r2SCAN with a full core hole run on a-Ga₂O₃, mean spectrum of 64 random O atoms, defect-free, 1 eV broadening, energy scale calibrated to ZnO's measured peak (remark: such values missed their lab check; a learned potential made the glass) finished: O K-edge XANES onset energy at σ = 0.25 Mb = 532.76 eV, intensity-weighted mean energy of the O K-edge absorption (528–548 eV) = 538.94 eV, O K-edge XAS peak position (only peak) = 534.6 eV
LAK with a full core hole on r2SCAN geometries run on amorphous InGaZnO4 (cooled at 270 K/ps), O atom (neighbours Zn at 1.99 Å (which has 4 O), In at 2.03 Å (4 O), In at 2.09 Å (6 O)), defect-free, quenched sample 7, 1 eV broadening, energy scale calibrated to ZnO's measured peak (remark: such values missed their lab check; a learned potential made the glass) finished: O K-edge XANES onset energy at σ = 0.25 Mb = 531.03 eV, intensity-weighted mean energy of the O K-edge absorption (528–548 eV) = 537.96 eV, energy position of peak 1 of 3 in the O K-edge X-ray absorption near-edge structure = 533.0 eV, O K-edge photoabsorption peak location (no. 2 of 3) = 535.5 eV, hν at O K-edge XAS peak 3 of 3 = 538.1 eV
r2SCAN with half a core hole run on amorphous mixed oxide of indium, gallium and zinc in the atomic proportions 2:1:1, O atom (neighbours Ga at 1.87 Å (which has 4 O), Zn at 1.96 Å (4 O), In at 2.21 Å (6 O), In at 2.59 Å (6 O)), defect-free, quenched sample 7, 1 eV broadening, energy scale calibrated to ZnO's measured peak (remark: such values missed their lab check; a learned potential made the glass) finished: O K-edge XANES onset energy at σ = 0.25 Mb = 531.99 eV, intensity-weighted mean energy of the O K-edge absorption (528–548 eV) = 538.65 eV, energy position of peak 1 of 4 in the O K-edge X-ray absorption near-edge structure = 534.1 eV, O K-edge photoabsorption peak location (no. 2 of 4) = 536.7 eV, hν at O K-edge XAS peak 3 of 4 = 538.4 eV, position of the 4th of 4 absorption peaks at the O K edge = 547.0 eV
r2SCAN with a full core hole run on amorphous gallium zinc oxide with an atomic Ga:Zn ratio of 2:1, O atom (neighbours Ga at 1.89 Å (which has 4 O), Zn at 1.91 Å (3 O), Ga at 2.03 Å (3 O); 2.69 Å from the defect) at an O vacancy (charge 0; the missing O was bonded to 2 Ga and 1 Zn; nearest metals Ga at 1.5 Å, Ga at 1.7 Å, Zn at 2.6 Å, Zn at 3.2 Å and Ga at 3.6 Å), 1 eV broadening, energy scale calibrated to ZnO's measured peak (remark: such values missed their lab check; a learned potential made the glass) finished: O K-edge XANES onset energy at σ = 0.25 Mb = 532.05 eV, intensity-weighted mean energy of the O K-edge absorption (528–548 eV) = 538.44 eV, energy position of peak 1 of 3 in the O K-edge X-ray absorption near-edge structure = 533.2 eV, O K-edge photoabsorption peak location (no. 2 of 3) = 536.6 eV, hν at O K-edge XAS peak 3 of 3 = 542.0 eV
r2SCAN with half a core hole run on amorphous mixed oxide of indium, gallium and zinc in the atomic proportions 2:1:3, O atom (neighbours Zn at 1.92 Å (which has 4 O), Ga at 2.07 Å (5 O), Zn at 2.24 Å (5 O), In at 2.30 Å (5 O), In at 2.34 Å (5 O); 2.88 Å from the defect) at an O vacancy (charge +2; the missing O was bonded to 3 In and 1 Zn; nearest metals In at 2.3 Å, In at 2.3 Å, In at 2.4 Å, Zn at 2.8 Å and Zn at 3.3 Å), 1 eV broadening, energy scale calibrated to ZnO's measured peak (remark: such values missed their lab check; a learned potential made the glass) finished: O K-edge XANES onset energy at σ = 0.25 Mb = 531.41 eV, intensity-weighted mean energy of the O K-edge absorption (528–548 eV) = 538.71 eV, energy position of peak 1 of 4 in the O K-edge X-ray absorption near-edge structure = 533.2 eV, O K-edge photoabsorption peak location (no. 2 of 4) = 535.0 eV, hν at O K-edge XAS peak 3 of 4 = 539.7 eV, position of the 4th of 4 absorption peaks at the O K edge = 546.8 eV
LAK with a full core hole on r2SCAN geometries run on amorphous indium zinc oxide with an atomic In:Zn ratio of 2:1, O atom (neighbours In at 2.07 Å (which has 6 O), In at 2.14 Å (5 O), In at 2.23 Å (6 O), In at 2.33 Å (6 O)), defect-free, quenched sample 6, 1 eV broadening, energy scale calibrated to ZnO's measured peak (remark: such values missed their lab check; a learned potential made the glass) finished: O K-edge XANES onset energy at σ = 0.25 Mb = 531.60 eV, intensity-weighted mean energy of the O K-edge absorption (528–548 eV) = 538.39 eV, energy position of peak 1 of 3 in the O K-edge X-ray absorption near-edge structure = 533.4 eV, O K-edge photoabsorption peak location (no. 2 of 3) = 538.9 eV, hν at O K-edge XAS peak 3 of 3 = 546.3 eV
LAK with a full core hole on r2SCAN geometries run on amorphous mixed oxide of indium, gallium and zinc in the atomic proportions 3:2:1, O atom (neighbours Ga at 1.81 Å (which has 4 O), In at 2.11 Å (5 O), In at 2.16 Å (6 O)), defect-free, quenched sample 3, 1 eV broadening, energy scale calibrated to ZnO's measured peak (remark: such values missed their lab check; a learned potential made the glass) finished: O K-edge XANES onset energy at σ = 0.25 Mb = 531.95 eV, intensity-weighted mean energy of the O K-edge absorption (528–548 eV) = 538.32 eV, energy position of peak 1 of 3 in the O K-edge X-ray absorption near-edge structure = 534.0 eV, O K-edge photoabsorption peak location (no. 2 of 3) = 537.5 eV, hν at O K-edge XAS peak 3 of 3 = 539.4 eV
r2SCAN with half a core hole run on amorphous indium zinc oxide with an atomic In:Zn ratio of 5:1, O atom (of a hydroxyl; neighbours Zn at 2.02 Å (which has 4 O), In at 2.18 Å (6 O), In at 2.37 Å (6 O); H at 0.992 Å; 0.99 Å from the defect) at interstitial H (charge +1; as a hydroxyl; nearest metals Zn at 2.4 Å, In at 2.6 Å, In at 2.7 Å, In at 3.0 Å and In at 3.1 Å), 1 eV broadening, energy scale calibrated to ZnO's measured peak (remark: such values missed their lab check; a learned potential made the glass) finished: O K-edge XANES onset energy at σ = 0.25 Mb = 533.16 eV, intensity-weighted mean energy of the O K-edge absorption (528–548 eV) = 539.93 eV, energy position of peak 1 of 2 in the O K-edge X-ray absorption near-edge structure = 535.9 eV, O K-edge photoabsorption peak location (no. 2 of 2) = 540.1 eV
LAK with a full core hole on r2SCAN geometries run on amorphous indium gallium oxide with an atomic In:Ga ratio of 1:5, O atom (of a hydroxyl; neighbours Ga at 1.85 Å (which has 4 O), In at 2.12 Å (6 O); H at 1.019 Å; 1.02 Å from the defect) at interstitial H (charge +1; as a hydroxyl; nearest metals Ga at 2.4 Å, Ga at 2.5 Å, In at 2.5 Å, Ga at 2.7 Å and Ga at 3.3 Å), 1 eV broadening, energy scale calibrated to ZnO's measured peak (remark: such values missed their lab check; a learned potential made the glass) finished: O K-edge XANES onset energy at σ = 0.25 Mb = 533.41 eV, intensity-weighted mean energy of the O K-edge absorption (528–548 eV) = 539.78 eV, energy position of peak 1 of 2 in the O K-edge X-ray absorption near-edge structure = 539.7 eV, O K-edge photoabsorption peak location (no. 2 of 2) = 545.0 eV
LAK with a full core hole on r2SCAN geometries run on amorphous indium gallium oxide with an atomic In:Ga ratio of 1:2, O atom (of a hydroxyl; neighbours Ga at 1.98 Å (which has 5 O), In at 2.16 Å (6 O), In at 2.51 Å (7 O); H at 1.002 Å; 1.0 Å from the defect) at interstitial H (charge +1; as a hydroxyl; nearest metals Ga at 2.3 Å, Ga at 2.4 Å, In at 2.5 Å, Ga at 3.0 Å and In at 3.0 Å), 1 eV broadening, energy scale calibrated to ZnO's measured peak (remark: such values missed their lab check; a learned potential made the glass) finished: O K-edge XANES onset energy at σ = 0.25 Mb = 533.63 eV, intensity-weighted mean energy of the O K-edge absorption (528–548 eV) = 539.70 eV, O K-edge XAS peak position (only peak) = 538.6 eV
LAK with a full core hole on r2SCAN geometries run on amorphous In-Zn oxide (In:Zn = 1:2), O atom (neighbours Zn at 1.98 Å (which has 4 O), Zn at 2.00 Å (5 O), In at 2.21 Å (6 O), In at 2.36 Å (6 O)), defect-free, quenched sample 7, 1 eV broadening, energy scale calibrated to ZnO's measured peak (remark: such values missed their lab check; a learned potential made the glass) finished: O K-edge XANES onset energy at σ = 0.25 Mb = 531.49 eV, intensity-weighted mean energy of the O K-edge absorption (528–548 eV) = 538.19 eV, energy position of peak 1 of 3 in the O K-edge X-ray absorption near-edge structure = 533.0 eV, O K-edge photoabsorption peak location (no. 2 of 3) = 537.3 eV, hν at O K-edge XAS peak 3 of 3 = 544.7 eV
LAK with a full core hole on r2SCAN geometries run on amorphous gallium zinc oxide with an atomic Ga:Zn ratio of 5:1, O atom (neighbours Ga at 1.85 Å (which has 4 O), Ga at 1.87 Å (4 O), Ga at 2.03 Å (4 O); 2.97 Å from the defect) at an O vacancy (charge +2; the missing O was bonded to 3 Ga and 1 Zn; nearest metals Ga at 1.9 Å, Zn at 2.4 Å, Ga at 2.4 Å, Ga at 2.5 Å and Ga at 3.2 Å), 1 eV broadening, energy scale calibrated to ZnO's measured peak (remark: such values missed their lab check; a learned potential made the glass) finished: O K-edge XANES onset energy at σ = 0.25 Mb = 531.97 eV, intensity-weighted mean energy of the O K-edge absorption (528–548 eV) = 538.96 eV, energy position of peak 1 of 5 in the O K-edge X-ray absorption near-edge structure = 532.9 eV, O K-edge photoabsorption peak location (no. 2 of 5) = 537.0 eV, hν at O K-edge XAS peak 3 of 5 = 540.9 eV, position of the 4th of 5 absorption peaks at the O K edge = 542.9 eV
LAK with a full core hole on r2SCAN geometries run on amorphous gallium zinc oxide with an atomic Ga:Zn ratio of 1:5, hydroxyl's O at interstitial H (charge +1) (remark: such values missed their lab check; a learned potential made the glass; some sites include a lasting rearrangement of the glass) finished: O K-edge onset (σ = 0.25 Mb, 1 eV broadening, calibrated to expt. ZnO peak, avg. of 28 sites) = 533.58 eV, lower end of the range of oxygen K-edge onsets across 28 sites (defined at 0.25 Mb, 1 eV spectral broadening, energy axis calibrated with the measured ZnO peak) = 532.79 eV, upper end of the range of oxygen K-edge onsets across 28 sites (defined at 0.25 Mb, 1 eV spectral broadening, energy axis calibrated with the measured ZnO peak) = 534.24 eV, standard deviation (1σ) of the O K-edge absorption onset over 28 sites = 0.32 eV, average O K-edge XAS onset for the 5 atoms with 1 Ga and 2 Zn nearest neighbors (σ_abs = 0.25 Mb, 1 eV broadening, calibrated against the measured peak of ZnO) = 533.61 eV, O K-edge XAS onset energy averaged over the 19 sites coordinated by 3 Zn (at a cross section of 0.25 Mb, broadened by 1 eV, aligned to the experimental ZnO peak) = 533.56 eV
r2SCAN with half a core hole run on amorphous gallium zinc oxide with an atomic Ga:Zn ratio of 1:1, O atom (neighbours Ga at 1.83 Å (which has 4 O), Zn at 1.88 Å (3 O), Zn at 1.95 Å (4 O)), defect-free, quenched sample 3, 1 eV broadening, energy scale calibrated to ZnO's measured peak (remark: such values missed their lab check; a learned potential made the glass) finished: O K-edge XANES onset energy at σ = 0.25 Mb = 532.16 eV, intensity-weighted mean energy of the O K-edge absorption (528–548 eV) = 539.17 eV, O K-edge XAS peak position (only peak) = 537.5 eV
r2SCAN with half a core hole run on amorphous indium gallium oxide with an atomic In:Ga ratio of 2:1, O atom (neighbours In at 2.06 Å (which has 5 O), In at 2.11 Å (5 O), In at 2.15 Å (5 O)), defect-free, quenched sample 6, 1 eV broadening, energy scale calibrated to ZnO's measured peak (remark: such values missed their lab check; a learned potential made the glass) finished: O K-edge XANES onset energy at σ = 0.25 Mb = 530.99 eV, intensity-weighted mean energy of the O K-edge absorption (528–548 eV) = 538.23 eV, energy position of peak 1 of 2 in the O K-edge X-ray absorption near-edge structure = 533.3 eV, O K-edge photoabsorption peak location (no. 2 of 2) = 537.7 eV
r2SCAN with half a core hole run on amorphous mixed oxide of indium, gallium and zinc in the atomic proportions 2:2:1, O atom (neighbours Zn at 2.06 Å (which has 4 O), In at 2.13 Å (5 O), In at 2.13 Å (5 O), In at 2.19 Å (6 O)), defect-free, quenched sample 5, 1 eV broadening, energy scale calibrated to ZnO's measured peak (remark: such values missed their lab check; a learned potential made the glass) finished: O K-edge XANES onset energy at σ = 0.25 Mb = 531.71 eV, intensity-weighted mean energy of the O K-edge absorption (528–548 eV) = 538.41 eV, energy position of peak 1 of 2 in the O K-edge X-ray absorption near-edge structure = 533.3 eV, O K-edge photoabsorption peak location (no. 2 of 2) = 536.1 eV
r2SCAN with a full core hole run on amorphous indium zinc oxide with an atomic In:Zn ratio of 1:5, O atom (of a hydroxyl; neighbours Zn at 2.01 Å (which has 4 O), Zn at 2.10 Å (4 O), In at 2.15 Å (5 O); H at 0.997 Å; 1.0 Å from the defect) at interstitial H (charge +1; as a hydroxyl; nearest metals Zn at 2.4 Å, Zn at 2.4 Å, Zn at 2.5 Å, Zn at 2.6 Å and Zn at 2.7 Å), 1 eV broadening, energy scale calibrated to ZnO's measured peak (remark: such values missed their lab check; a learned potential made the glass; includes a lasting rearrangement of the glass) finished: O K-edge XANES onset energy at σ = 0.25 Mb = 533.45 eV, intensity-weighted mean energy of the O K-edge absorption (528–548 eV) = 539.68 eV, energy position of peak 1 of 4 in the O K-edge X-ray absorption near-edge structure = 536.5 eV, O K-edge photoabsorption peak location (no. 2 of 4) = 538.4 eV, hν at O K-edge XAS peak 3 of 4 = 540.2 eV, position of the 4th of 4 absorption peaks at the O K edge = 544.9 eV
LAK with a full core hole on r2SCAN geometries run on amorphous mixed oxide of indium, gallium and zinc in the atomic proportions 2:3:1, O atom (neighbours Ga at 1.83 Å (which has 4 O), In at 2.07 Å (6 O), In at 2.21 Å (6 O)), defect-free, quenched sample 3, 1 eV broadening, energy scale calibrated to ZnO's measured peak (remark: such values missed their lab check; a learned potential made the glass) finished: O K-edge XANES onset energy at σ = 0.25 Mb = 531.70 eV, intensity-weighted mean energy of the O K-edge absorption (528–548 eV) = 538.62 eV, energy position of peak 1 of 3 in the O K-edge X-ray absorption near-edge structure = 533.5 eV, O K-edge photoabsorption peak location (no. 2 of 3) = 538.8 eV, hν at O K-edge XAS peak 3 of 3 = 546.3 eV
LAK with a full core hole on r2SCAN geometries run on a-In₂O₃, O atom (of a hydroxyl; neighbours In at 2.10 Å (which has 6 O), In at 2.27 Å (6 O), In at 2.48 Å (7 O); H at 0.973 Å; 0.97 Å from the defect) at interstitial H (charge +1; as a hydroxyl; nearest metals In at 2.4 Å, In at 2.4 Å, In at 2.5 Å, In at 2.7 Å and In at 3.5 Å), 1 eV broadening, energy scale calibrated to ZnO's measured peak (remark: such values missed their lab check; a learned potential made the glass; the structure isn't a minimum in HSE06) finished: O K-edge XANES onset energy at σ = 0.25 Mb = 533.66 eV, intensity-weighted mean energy of the O K-edge absorption (528–548 eV) = 538.99 eV, energy position of peak 1 of 2 in the O K-edge X-ray absorption near-edge structure = 535.8 eV, O K-edge photoabsorption peak location (no. 2 of 2) = 539.8 eV
r2SCAN with half a core hole run on amorphous indium gallium oxide with an atomic In:Ga ratio of 3:1, O atom (neighbours Ga at 1.82 Å (which has 4 O), Ga at 1.84 Å (5 O), In at 2.14 Å (6 O)), defect-free, quenched sample 7, 1 eV broadening, energy scale calibrated to ZnO's measured peak (remark: such values missed their lab check; a learned potential made the glass) finished: O K-edge XANES onset energy at σ = 0.25 Mb = 532.48 eV, intensity-weighted mean energy of the O K-edge absorption (528–548 eV) = 539.20 eV, energy position of peak 1 of 2 in the O K-edge X-ray absorption near-edge structure = 535.6 eV, O K-edge photoabsorption peak location (no. 2 of 2) = 540.9 eV
r2SCAN with a full core hole run on amorphous mixed oxide of indium, gallium and zinc in the atomic proportions 1:3:6, O atom (neighbours Ga at 1.84 Å (which has 4 O), Zn at 1.95 Å (4 O), Zn at 1.97 Å (5 O), Zn at 2.35 Å (5 O)), defect-free, quenched sample 5, 1 eV broadening, energy scale calibrated to ZnO's measured peak (remark: such values missed their lab check; a learned potential made the glass) finished: O K-edge XANES onset energy at σ = 0.25 Mb = 532.60 eV, intensity-weighted mean energy of the O K-edge absorption (528–548 eV) = 538.46 eV, energy position of peak 1 of 3 in the O K-edge X-ray absorption near-edge structure = 534.9 eV, O K-edge photoabsorption peak location (no. 2 of 3) = 542.7 eV, hν at O K-edge XAS peak 3 of 3 = 546.2 eV